Relaxed structures from a DFT study of interstitial O near the interface of Al2SiO5 on GaN(0001)

They can include metastable forms and reference structures, such as a clean host or a free molecule. Learned potentials proposed many of the starting structures, and made any amorphous part.

A periodic cell (Al30Ga75H4N75O77Si15, charge -2), relaxed in r2SCAN:
276
Lattice="11.4785 0 0 -0.4415 11.47 0 0.5053 -0.5656 23.5528" pbc="T T T"
N 0.484 1.687 0.015
N 10.27 7.852 0.045
N 0.994 10.142 0.029
N 3.584 0.893 0.11
N 8.068 5.559 0.083
N 7.22 8.642 0.071
N 9.38 10.884 0.097
Ga 8.422 0.709 0.528
Ga 7.569 3.734 0.544
Ga 1.45 5.282 0.527
Ga 3.665 7.518 0.511
Ga 5.374 1.465 0.57
Ga 2.273 2.236 0.616
Ga 10.677 2.996 0.615
Ga 4.525 4.498 0.566
Ga 9.874 6.01 0.576
Ga 6.676 6.842 0.565
Ga 0.57 8.342 0.627
Ga 5.841 9.871 0.589
Ga 2.811 10.542 0.596
Ga 8.933 9.086 0.709
Ga -0.322 11.405 0.678
N 8.467 0.682 2.52
N 7.601 3.737 2.53
N 1.433 5.288 2.538
N 3.621 7.552 2.532
N 5.393 1.439 2.553
N 2.29 2.204 2.586
N 10.686 2.972 2.582
N 4.515 4.49 2.561
N 9.825 6.038 2.559
N 6.722 6.808 2.565
N 0.557 8.329 2.578
N 8.948 9.098 2.643
N 5.84 9.876 2.572
N 2.751 10.607 2.576
N -0.343 11.382 2.617
Ga 6.712 0.178 3.196
Ga 3.625 0.927 3.186
Ga 0.535 1.705 3.219
Ga 8.912 2.466 3.171
Ga 5.835 3.228 3.169
Ga 2.748 3.998 3.168
Ga 11.151 4.765 3.169
Ga 8.044 5.527 3.158
Ga 4.951 6.282 3.151
Ga 1.882 7.049 3.195
Ga 10.272 7.81 3.212
Ga 7.154 8.585 3.191
Ga 4.074 9.329 3.175
Ga 0.996 10.11 3.219
Ga 9.357 10.896 3.214
N 8.923 2.46 5.141
N 5.834 3.229 5.142
N 2.741 3.985 5.149
N 11.144 4.754 5.142
N 8.046 5.519 5.137
N 4.947 6.284 5.13
N 6.719 0.176 5.165
N 3.621 0.928 5.163
N 0.537 1.691 5.187
N 1.866 7.054 5.164
N 10.267 7.821 5.175
N 7.157 8.585 5.162
N 4.066 9.343 5.154
N 0.981 10.115 5.182
N 9.366 10.885 5.174
Ga 11.572 -0.093 5.819
Ga 8.485 0.685 5.793
Ga 5.384 1.452 5.775
Ga 2.307 2.208 5.802
Ga 10.688 2.975 5.771
Ga 7.597 3.735 5.764
Ga 4.507 4.507 5.765
Ga 1.429 5.265 5.776
Ga 9.817 6.027 5.759
Ga 6.707 6.791 5.758
Ga 3.639 7.556 5.782
Ga 0.555 8.332 5.809
Ga 8.925 9.092 5.783
Ga 5.826 9.855 5.785
Ga 2.749 10.614 5.808
N 5.374 1.458 7.734
N 10.692 2.97 7.735
N 7.596 3.726 7.73
N 4.497 4.504 7.731
N 1.431 5.264 7.737
N 9.826 6.028 7.716
N 6.699 6.784 7.719
N 3.641 7.55 7.738
N 8.927 9.086 7.748
N 5.82 9.859 7.749
N 11.559 -0.102 7.796
N 8.494 0.681 7.751
N 2.3 2.199 7.785
N 0.565 8.348 7.774
N 2.741 10.609 7.784
Ga 6.709 0.192 8.338
Ga 8.046 5.527 8.313
Ga 3.635 0.915 8.41
Ga 0.518 1.691 8.389
Ga 8.932 2.468 8.375
Ga 5.816 3.242 8.369
Ga 2.748 3.999 8.393
Ga 11.148 4.752 8.351
Ga 4.941 6.271 8.404
Ga 1.886 7.046 8.38
Ga 10.27 7.814 8.353
Ga 7.149 8.566 8.351
Ga 4.06 9.315 8.415
Ga 9.341 10.859 8.424
Ga 0.984 10.13 8.461
N 8.066 5.54 10.247
N 6.7 0.221 10.265
N 8.943 2.482 10.343
N 5.807 3.258 10.325
N 11.162 4.745 10.308
N 1.892 7.039 10.316
N 10.302 7.804 10.295
N 7.133 8.55 10.29
N 3.633 0.905 10.388
N 0.496 1.685 10.358
N 2.738 3.997 10.372
N 4.933 6.247 10.371
N 4.055 9.283 10.371
N 9.293 10.847 10.414
N 0.971 10.162 10.481
Ga 2.281 2.195 10.891
Ga 7.592 3.784 10.87
Ga 9.827 6.032 10.855
Ga 6.71 6.769 10.914
Ga 0.578 8.311 10.933
Ga 5.834 9.867 10.867
Ga 11.477 -0.074 11.041
Ga 8.42 0.711 10.972
Ga 5.398 1.458 10.955
Ga 10.694 2.997 10.983
Ga 1.425 5.291 10.965
Ga 8.895 9.001 11.001
Ga 4.493 4.499 11.071
Ga 3.629 7.511 11.119
Ga 2.808 10.578 11.114
H 8.966 8.59 12.469
O 6.001 10.31 12.576
O 7.571 3.827 12.719
O 9.795 5.667 12.701
O 6.829 6.406 12.707
O 0.985 8.172 12.73
O 8.311 1.096 12.846
O 5.447 1.814 12.816
O 2.224 2.087 12.754
O 11.072 0.37 12.888
O 11.093 3.146 12.892
O 1.179 5.433 12.867
O 3.562 7.051 12.894
O 3.298 10.411 12.877
O 4.154 4.148 12.952
Al 0.607 1.762 13.523
Al 7.088 2.275 13.475
Al 11.131 4.82 13.508
Al 8.195 5.43 13.515
Al 3.854 2.232 13.624
Al 2.162 6.614 13.81
Al 9.491 0.182 13.86
O 8.136 10.091 13.975
Si 6.449 10.082 14.067
Si 0.56 8.798 14.158
Al 6.369 7.038 14.344
O 10.493 8.886 14.374
O 1.336 10.177 14.446
Si 2.871 10.772 14.377
Si 4.277 4.745 14.494
O 3.455 0.869 14.634
O 8.152 7.036 14.617
O 5.956 8.659 14.63
Al 8.854 8.639 14.821
O 8.786 4.485 14.881
O 5.559 5.588 14.871
O 6.457 -0.233 15.077
O 7 2.578 15.132
O 2.941 5.489 15.128
O 1.145 7.513 15.059
O 0.785 1.678 15.187
O 4.075 3.229 15.174
O 11.209 5.231 15.279
O 9.678 0.806 15.413
O 3.566 10.256 15.825
Si 9.781 4.747 16.055
O 8.727 9.295 16.372
Al 0.122 6.742 16.455
Al 5.654 -0.399 16.616
Al 1.111 0.891 16.628
Si 6.638 2.527 16.661
Al 3.741 2.368 16.804
O 5.343 1.485 16.851
O 10.067 3.357 16.889
O 0.811 10.625 16.905
Al 9.5 1.347 16.988
O 1.616 3.555 17.005
Al 2.723 4.991 17.03
O 9.725 6.101 16.981
O 2.737 1.005 17.322
O 11.171 8.189 17.315
O 6.772 6.925 17.446
Al 2.689 10.635 17.395
O 7.805 1.655 17.488
O 6.427 3.855 17.487
O 1.489 6.219 17.455
O 6.539 10.122 17.598
Al 11.628 3.245 17.813
O 3.907 3.841 17.82
O 3.94 6.583 17.753
Si 8.143 9.714 17.763
O 11.291 1.388 17.902
Si 0.415 9.425 17.952
O 9.371 -0.262 18.184
Al 8.399 6.741 18.211
O 2.042 9.042 18.194
O 4.242 10.794 18.182
Si 5.462 6.956 18.394
Al 2.475 7.32 18.514
O 8.418 8.472 18.773
Al 5.326 4.044 18.983
O 5.095 8.346 19.177
Al 5.502 10.089 19.195
O 11.22 10.15 19.189
Al 10.738 0.107 19.264
Al 7.485 1.618 19.307
O 11.199 4.056 19.268
O 8.789 5.342 19.306
O 5.811 5.751 19.429
O 9.001 2.541 19.607
O 7.1 -0.05 19.734
O 6.144 2.603 19.756
Si 9.644 4.096 19.793
O 2.009 6.931 20.096
O 4.402 4.265 20.608
O 10.71 0.892 20.883
O 5.39 10.107 21.11
O 1.508 2.583 21.198
O 1.73 -0.402 21.268
Al 5.608 5.661 21.328
O 9.326 7.536 21.292
O 7.597 1.429 21.446
O 10.027 3.726 21.387
O 11.389 5.934 21.358
O 6.339 7.471 21.395
O 0.293 8.59 21.446
O 2.979 9.051 21.361
O 8.028 10.02 21.392
Si 7.207 -0.426 21.466
Al 9.378 2.025 21.536
O 6.788 4.24 21.531
O 2.139 4.793 21.493
Si 2.518 6.368 21.512
O 4.099 6.726 21.462
O 4.618 2.016 21.641
Si 6.109 2.732 21.55
Al 3.259 3.29 21.564
Al 0.409 4.234 21.562
Al 4.698 8.467 21.573
Al 0.911 1.034 21.695
Al 7.845 8.276 21.713
Si 10.803 7.327 21.817
Si 1.55 9.574 21.798
H 4.133 0.434 22.642
H 8.516 4.958 22.615
H 9.854 10.256 22.629
N 7.15 -0.369 23.367
N 9.446 1.905 23.445
N 2.324 6.564 23.364
N 6.333 2.637 23.479
N 3.257 3.417 23.539
N 11.682 4.164 23.522
N 5.477 5.679 23.499
N 4.635 8.734 23.532

A periodic cell (Al30Ga75H4N75O77Si15), relaxed in r2SCAN:
276
Lattice="11.4785 0 0 -0.4415 11.47 0 0.5053 -0.5656 23.5528" pbc="T T T"
N 3.602 0.929 0.038
N 1.014 10.138 0.039
N 0.479 1.665 0.062
N 2.705 3.964 0.092
N 8.086 5.562 0.09
N 10.298 7.85 0.068
N 7.259 8.624 0.073
N 9.397 10.877 0.087
Ga 8.473 0.729 0.517
Ga 5.396 1.503 0.514
Ga 3.653 7.541 0.524
Ga 7.579 3.742 0.558
Ga 4.516 4.519 0.588
Ga 1.432 5.303 0.629
Ga 9.888 6.011 0.615
Ga 6.704 6.838 0.625
Ga 5.857 9.841 0.572
Ga 2.838 10.554 0.587
Ga 2.254 2.194 0.691
Ga 10.698 3.006 0.651
Ga 0.604 8.333 0.652
Ga 8.96 9.087 0.736
Ga -0.312 11.379 0.718
N 8.483 0.689 2.496
N 5.405 1.45 2.494
N 7.606 3.743 2.526
N 3.625 7.564 2.533
N 5.855 9.884 2.541
N 2.301 2.193 2.618
N 10.699 2.981 2.599
N 4.517 4.5 2.561
N 1.437 5.298 2.585
N 9.836 6.041 2.576
N 6.732 6.814 2.588
N 0.574 8.334 2.59
N 2.768 10.62 2.556
N -0.334 11.379 2.638
N 8.961 9.102 2.652
Ga 6.724 0.189 3.175
Ga 3.652 0.925 3.197
Ga 0.538 1.701 3.25
Ga 8.919 2.471 3.178
Ga 5.841 3.233 3.168
Ga 2.758 3.999 3.195
Ga 11.153 4.769 3.214
Ga 8.054 5.53 3.183
Ga 4.953 6.292 3.169
Ga 1.896 7.064 3.232
Ga 10.287 7.816 3.234
Ga 7.166 8.596 3.206
Ga 4.088 9.34 3.176
Ga 1.016 10.115 3.234
Ga 9.363 10.9 3.231
N 6.726 0.183 5.14
N 8.929 2.464 5.137
N 5.839 3.233 5.129
N 8.054 5.525 5.145
N 4.951 6.291 5.134
N 4.077 9.351 5.146
N 3.636 0.931 5.159
N 0.544 1.694 5.199
N 2.748 3.989 5.157
N 11.15 4.759 5.164
N 1.875 7.063 5.182
N 10.276 7.828 5.183
N 7.163 8.594 5.163
N 0.995 10.121 5.186
N 9.372 10.89 5.178
Ga 11.581 -0.091 5.83
Ga 8.489 0.69 5.794
Ga 5.397 1.456 5.776
Ga 2.316 2.21 5.808
Ga 10.693 2.976 5.785
Ga 7.603 3.738 5.767
Ga 4.515 4.511 5.77
Ga 1.438 5.271 5.793
Ga 9.822 6.036 5.776
Ga 6.713 6.799 5.764
Ga 3.649 7.568 5.795
Ga 0.562 8.342 5.825
Ga 8.931 9.097 5.794
Ga 5.834 9.866 5.788
Ga 2.761 10.619 5.816
N 8.499 0.684 7.745
N 5.384 1.462 7.726
N 10.697 2.972 7.738
N 7.601 3.73 7.725
N 4.502 4.51 7.728
N 1.436 5.273 7.746
N 9.83 6.036 7.722
N 6.704 6.793 7.719
N 3.646 7.564 7.745
N 5.825 9.867 7.747
N 11.567 -0.099 7.8
N 2.305 2.204 7.781
N 0.569 8.358 7.781
N 8.931 9.088 7.751
N 2.748 10.616 7.785
Ga 6.716 0.196 8.339
Ga 11.149 4.755 8.35
Ga 8.05 5.532 8.308
Ga 3.642 0.925 8.402
Ga 0.525 1.694 8.392
Ga 8.936 2.47 8.372
Ga 5.822 3.247 8.361
Ga 2.752 4.002 8.391
Ga 4.944 6.279 8.396
Ga 1.888 7.058 8.384
Ga 10.277 7.821 8.362
Ga 7.154 8.574 8.356
Ga 4.066 9.33 8.425
Ga 9.347 10.861 8.421
Ga 0.993 10.136 8.469
N 8.067 5.542 10.238
N 6.708 0.225 10.264
N 8.946 2.482 10.336
N 5.809 3.261 10.314
N 11.157 4.745 10.301
N 1.89 7.054 10.319
N 10.31 7.807 10.305
N 7.137 8.557 10.299
N 3.639 0.921 10.37
N 0.503 1.685 10.362
N 2.735 4 10.369
N 4.932 6.255 10.359
N 4.056 9.306 10.386
N 9.301 10.842 10.404
N 0.98 10.168 10.492
Ga 9.826 6.032 10.848
Ga 5.402 1.46 10.938
Ga 2.287 2.197 10.888
Ga 7.595 3.786 10.851
Ga 1.419 5.298 10.938
Ga 6.711 6.77 10.895
Ga 0.582 8.322 10.945
Ga 5.841 9.878 10.874
Ga 11.478 -0.075 11.036
Ga 8.436 0.706 10.958
Ga 10.696 2.997 10.972
Ga 4.495 4.504 11.042
Ga 8.903 9.004 11.005
Ga 3.636 7.523 11.098
Ga 2.813 10.611 11.112
H 8.998 8.597 12.475
O 5.968 10.333 12.586
O 7.567 3.812 12.701
O 9.774 5.656 12.694
O 6.811 6.372 12.682
O 8.339 1.069 12.83
O 5.45 1.812 12.807
O 2.249 2.045 12.763
O 1.132 5.487 12.824
O 0.976 8.216 12.775
O 11.068 0.354 12.882
O 11.113 3.142 12.886
O 4.149 4.145 12.927
O 3.537 7.098 12.878
O 3.299 10.647 12.893
Al 7.113 2.247 13.417
Al 0.605 1.741 13.5
Al 11.122 4.821 13.479
Al 8.179 5.415 13.496
Al 3.873 2.276 13.587
Al 2.069 6.735 13.719
Al 9.496 0.153 13.872
O 8.117 10.071 13.969
Si 6.435 10.052 14.061
Si 0.53 8.883 14.198
Al 6.34 7.026 14.287
O 10.465 8.977 14.44
O 1.337 10.263 14.426
Si 2.871 10.857 14.41
Si 4.227 4.784 14.453
O 8.124 7.028 14.6
O 5.921 8.63 14.597
O 3.514 0.975 14.78
Al 8.818 8.634 14.827
O 8.722 4.468 14.878
O 5.485 5.633 14.864
O 2.823 5.5 14.983
O 6.469 -0.332 15.144
O 7.111 2.371 15.091
O 1.078 7.577 15.087
O 0.8 1.591 15.157
O 4.052 3.281 15.173
O 11.171 5.226 15.258
O 9.707 0.715 15.46
O 3.534 10.238 15.82
Si 9.739 4.723 16.029
Al 11.485 6.779 16.442
O 8.595 9.217 16.403
Al 3.691 2.005 16.498
Al 0.974 0.724 16.579
Si 6.637 2.377 16.579
Al 2.396 4.934 16.673
Al 5.205 10.945 16.651
O 5.359 1.33 16.787
O 0.607 10.472 16.84
O 10.038 3.332 16.861
O 1.559 3.446 16.884
Al 9.451 1.311 17.008
O 9.678 6.083 16.953
O 6.394 3.818 17.19
O 2.619 0.809 17.27
O 1.428 6.219 17.354
Al 2.633 10.518 17.397
O 11.053 8.103 17.483
O 7.769 1.628 17.552
O 3.822 4.561 17.687
O 3.994 6.981 17.688
Al 11.605 3.173 17.753
O 6.749 6.816 17.781
Si 8.14 9.678 17.828
O 6.526 10.101 17.76
O 11.252 1.345 17.892
O 3.892 3.096 18.034
Si 0.31 9.385 18.009
O 9.342 -0.297 18.222
O 1.945 9.021 18.205
O 4.196 10.692 18.201
Al 8.451 6.745 18.267
Al 2.434 7.291 18.415
Al 5.416 4.048 18.611
Si 5.358 6.973 18.575
O 8.479 8.461 18.84
O 11.291 4.087 19.186
Al 10.704 0.123 19.282
O 8.833 5.323 19.306
Al 5.463 10.106 19.271
O 11.209 10.181 19.254
Al 7.529 1.739 19.402
O 9.152 2.544 19.491
O 5.124 8.346 19.472
O 5.379 5.598 19.559
O 6.233 2.864 19.672
Si 9.743 4.093 19.711
O 7.085 0.074 19.943
O 2.086 6.918 20.026
O 10.677 0.89 20.922
O 5.323 10.113 21.157
O 1.763 -0.376 21.302
O 1.416 2.567 21.313
O 10.112 3.806 21.329
O 2.332 4.727 21.326
O 9.397 7.339 21.306
O 7.654 1.919 21.37
O 4.62 2.628 21.422
O 6.399 7.479 21.416
O 2.942 9.015 21.352
O 8.029 9.888 21.352
Si 6.253 2.94 21.521
O 6.741 4.475 21.53
Al 5.7 5.866 21.503
O 0.246 6.008 21.452
Si 2.465 6.357 21.481
O 4.085 6.679 21.51
Al 4.655 8.445 21.483
O 0.259 8.636 21.453
Si 6.752 10.85 21.509
Al 9.432 2.13 21.557
Al 0.465 4.235 21.584
Al 7.949 8.169 21.726
Al 0.841 0.984 21.758
Al 3.053 3.204 21.795
Si 1.543 9.584 21.812
Si 10.883 7.315 21.859
H 4.067 0.363 22.57
H 8.548 5.004 22.623
H 9.903 10.236 22.621
N 7.197 -0.328 23.29
N 9.474 1.936 23.449
N 6.324 2.696 23.432
N 2.327 6.525 23.362
N 11.705 4.173 23.525
N 5.486 5.713 23.541
N 4.648 8.741 23.491

A periodic cell (Al30Ga75H4N75O77Si15), relaxed in r2SCAN:
276
Lattice="11.4785 0 0 -0.4415 11.47 0 0.5053 -0.5656 23.5528" pbc="T T T"
N 3.556 0.932 0.032
N 0.968 10.151 0.045
N 0.43 1.679 0.068
N 2.652 3.975 0.061
N 8.026 5.566 0.102
N 10.25 7.862 0.076
N 7.205 8.612 0.05
N 9.351 10.879 0.087
Ga 8.426 0.727 0.513
Ga 5.353 1.499 0.502
Ga 3.602 7.54 0.537
Ga 10.646 3.027 0.638
Ga 7.527 3.743 0.56
Ga 4.459 4.527 0.577
Ga 1.368 5.302 0.604
Ga 9.841 6.011 0.607
Ga 6.654 6.837 0.634
Ga 5.817 9.839 0.568
Ga 2.79 10.565 0.595
Ga 2.212 2.208 0.681
Ga 0.559 8.342 0.659
Ga 8.903 9.09 0.733
Ga -0.361 11.391 0.723
N 8.449 0.691 2.492
N 5.375 1.45 2.482
N 7.571 3.745 2.524
N 4.482 4.505 2.55
N 3.594 7.566 2.534
N 5.824 9.885 2.533
N 2.27 2.199 2.609
N 10.664 2.989 2.589
N 1.4 5.3 2.567
N 9.802 6.046 2.57
N 6.696 6.817 2.589
N 0.541 8.34 2.591
N 8.924 9.105 2.647
N 2.737 10.623 2.558
N -0.367 11.384 2.64
Ga 6.693 0.191 3.175
Ga 3.622 0.931 3.195
Ga 0.505 1.71 3.245
Ga 8.888 2.474 3.175
Ga 5.806 3.235 3.164
Ga 2.723 4.005 3.189
Ga 11.12 4.774 3.211
Ga 8.024 5.532 3.181
Ga 4.921 6.292 3.174
Ga 1.861 7.063 3.227
Ga 10.254 7.82 3.232
Ga 7.134 8.598 3.211
Ga 4.058 9.344 3.179
Ga 0.984 10.121 3.238
Ga 9.331 10.902 3.232
N 6.71 0.185 5.137
N 8.913 2.466 5.133
N 5.821 3.234 5.124
N 8.038 5.527 5.141
N 4.935 6.292 5.134
N 4.061 9.353 5.144
N 3.62 0.934 5.155
N 0.527 1.699 5.194
N 2.73 3.992 5.151
N 11.132 4.762 5.159
N 1.858 7.064 5.176
N 10.259 7.831 5.18
N 7.147 8.596 5.163
N 0.978 10.124 5.187
N 9.355 10.892 5.177
Ga 11.565 -0.087 5.831
Ga 8.475 0.693 5.796
Ga 5.382 1.458 5.777
Ga 2.3 2.212 5.808
Ga 10.677 2.981 5.787
Ga 7.588 3.74 5.764
Ga 4.498 4.512 5.77
Ga 1.42 5.274 5.793
Ga 9.808 6.039 5.777
Ga 6.699 6.801 5.767
Ga 3.632 7.569 5.794
Ga 0.547 8.343 5.827
Ga 8.917 9.101 5.798
Ga 5.82 9.868 5.79
Ga 2.747 10.621 5.818
N 8.501 0.686 7.748
N 5.383 1.462 7.727
N 10.695 2.977 7.74
N 7.603 3.733 7.72
N 4.502 4.511 7.725
N 1.433 5.275 7.742
N 9.832 6.038 7.722
N 6.707 6.795 7.719
N 3.644 7.562 7.741
N 5.827 9.867 7.744
N 11.567 -0.097 7.798
N 2.304 2.202 7.78
N 0.569 8.356 7.783
N 8.932 9.092 7.754
N 2.749 10.614 7.785
Ga 6.72 0.194 8.341
Ga 8.054 5.533 8.311
Ga 3.643 0.921 8.407
Ga 0.522 1.696 8.395
Ga 8.937 2.474 8.378
Ga 5.826 3.25 8.357
Ga 2.751 4.005 8.387
Ga 11.152 4.758 8.361
Ga 4.948 6.282 8.397
Ga 1.891 7.055 8.391
Ga 10.276 7.822 8.367
Ga 7.157 8.576 8.361
Ga 4.071 9.325 8.423
Ga 9.352 10.864 8.43
Ga 0.992 10.137 8.472
N 8.088 5.544 10.239
N 6.726 0.22 10.264
N 8.957 2.486 10.343
N 5.83 3.266 10.305
N 11.175 4.75 10.313
N 1.908 7.047 10.327
N 10.319 7.809 10.307
N 7.155 8.561 10.301
N 3.653 0.912 10.382
N 0.51 1.689 10.361
N 2.747 4.002 10.356
N 4.954 6.26 10.356
N 4.081 9.293 10.376
N 9.325 10.848 10.416
N 0.991 10.168 10.49
Ga 5.425 1.465 10.921
Ga 2.297 2.201 10.876
Ga 7.611 3.795 10.862
Ga 9.843 6.036 10.864
Ga 6.734 6.772 10.899
Ga 0.595 8.318 10.946
Ga 5.856 9.876 10.89
Ga 8.454 0.704 10.964
Ga 10.709 3.003 10.988
Ga 4.51 4.508 11.023
Ga 1.439 5.294 10.965
Ga 8.919 9.009 11.012
Ga 11.503 -0.067 11.057
Ga 3.654 7.518 11.111
Ga 2.829 10.585 11.112
H 9.017 8.622 12.488
O 6.059 10.333 12.598
O 2.261 2.079 12.74
O 7.609 3.825 12.718
O 9.821 5.676 12.712
O 6.884 6.397 12.685
O 8.389 1.071 12.835
O 5.503 1.809 12.784
O 1 8.184 12.753
O 11.132 0.368 12.922
O 11.125 3.154 12.894
O 4.185 4.164 12.884
O 1.199 5.444 12.872
O 3.602 7.06 12.891
O 3.328 10.405 12.876
Al 7.155 2.246 13.407
Al 0.649 1.784 13.53
Al 11.152 4.826 13.521
Al 8.237 5.409 13.536
Al 3.902 2.217 13.558
Al 2.181 6.646 13.78
Al 9.551 0.181 13.895
O 8.193 10.086 14.015
Si 6.504 10.07 14.084
Si 0.597 8.817 14.186
Al 6.389 7.032 14.284
Si 4.319 4.749 14.417
Si 2.914 10.78 14.373
O 10.537 8.853 14.479
O 1.371 10.202 14.468
O 3.533 0.878 14.619
O 8.162 7.008 14.64
O 5.991 8.644 14.622
O 5.595 5.584 14.841
Al 8.875 8.612 14.846
O 8.88 4.456 14.895
O 6.531 -0.281 15.14
O 7.222 2.398 15.077
O 4.158 3.219 15.069
O 2.987 5.482 15.092
O 1.221 7.541 15.077
O 0.858 1.796 15.202
O 11.257 5.267 15.299
O 9.799 0.761 15.473
O 3.607 10.269 15.832
Si 9.845 4.754 16.092
Al 0.149 6.776 16.425
O 8.648 9.21 16.418
Al 1.132 0.956 16.631
Si 6.814 2.442 16.577
Al 5.24 11.066 16.635
Al 3.847 2.36 16.668
O 5.449 1.511 16.825
O 0.804 10.689 16.92
Al 9.576 1.317 17.041
O 10.196 3.423 16.992
O 1.761 3.544 17.003
Al 2.887 5.135 16.961
O 9.725 6.125 16.999
O 2.805 1.036 17.231
O 6.746 3.891 17.232
O 11.212 8.206 17.337
O 1.494 6.186 17.423
Al 2.7 10.681 17.366
O 7.873 1.598 17.548
O 4.139 3.936 17.55
O 3.89 6.644 17.679
O 6.692 6.815 17.673
O 6.555 10.13 17.736
Si 8.165 9.692 17.824
Si 0.43 9.471 17.949
O 11.304 1.401 17.963
Al 11.682 3.285 18.063
O 9.404 -0.31 18.232
Al 8.403 6.755 18.2
O 2.061 9.091 18.159
O 4.25 10.836 18.196
O 1.904 3.313 18.529
Al 5.62 4.107 18.547
Si 5.327 6.926 18.503
Al 2.409 7.361 18.454
O 8.436 8.444 18.828
Al 5.461 10.079 19.213
O 11.263 10.168 19.22
Al 10.758 0.11 19.297
O 8.648 5.361 19.309
O 4.97 8.327 19.252
Al 7.502 1.72 19.395
O 11.153 4.246 19.434
O 9.083 2.6 19.542
O 5.383 5.6 19.511
O 6.15 2.802 19.606
Si 9.56 4.173 19.811
O 7.1 0.049 19.939
O 2.03 7.01 20.049
O 10.622 0.906 20.92
O 5.333 10.032 21.081
O 1.698 -0.344 21.308
O 1.332 2.587 21.294
O 2.279 4.74 21.279
O 9.363 7.302 21.31
O 6.323 7.496 21.345
O 7.569 1.921 21.363
O 4.547 2.592 21.405
O 9.913 3.879 21.429
O 2.902 9.084 21.359
O 8.021 9.853 21.354
Si 6.169 2.916 21.524
Al 0.367 4.262 21.467
O 6.634 4.457 21.483
Al 5.629 5.877 21.501
O 0.277 6.071 21.489
Si 2.365 6.363 21.486
O 4.011 6.69 21.48
Al 4.572 8.45 21.538
O 0.192 8.684 21.47
Si 6.738 10.807 21.485
Al 9.349 2.147 21.562
Al 7.9 8.135 21.704
Al 0.776 1.012 21.772
Al 2.982 3.214 21.759
Si 1.489 9.62 21.821
Si 10.845 7.346 21.875
H 4.016 0.37 22.564
H 8.509 5.001 22.636
H 9.858 10.235 22.621
N 7.149 -0.342 23.262
N 9.415 1.932 23.448
N 6.265 2.699 23.425
N 2.286 6.535 23.366
N 11.645 4.184 23.479
N 5.438 5.724 23.523
N 4.599 8.745 23.497
